First-principles data

r²SCAN run on Ba₄ZrTaRu₂O₁₂ in R3̄m, biaxially strained by +1% in the (0001) plane finished: out-of-plane strain normal to (0001) = -0.695 %